A sheet of CrSiTe3 was studied in GGA-PBEsol, where its electron affinity equals 4.57 eV.

The (100) face of SiGeO4 in Cmmm, no. 65 (slab thickness = 12.3 Å) was studied in GGA-PBEsol, where its electron affinity equals 5.66 eV.